formula, symmetry, method, crystal density [g/cm^3]
orthorhombic C₁₂H₁₂HoNaO₁₂, #20, r2SCAN+rVV10, 2.36
6H-Ru₂EuBa₃O₉, -, DFT-r2SCAN, 6.71
Y2MgNi4Sn3, P-4m2, DFT-r2SCAN, 6.99
orthorhombic Sn₂MnSbSe₅, #36, r2SCAN+rVV10, 5.83